DFT results

crystal	space group	method	wavelength of the reflectance dip [nm]	minimum reflectance of the dip [%]
Ir6SiZn5	No. 71	DFT-r2SCAN	650	40